First-principles data

3C-SiC in F-43m
functional: PET-MAD-S 1.6+D3(BJ) (machine-learned potential)
structural energy difference relative to the R3m form: -2.46 meV/atom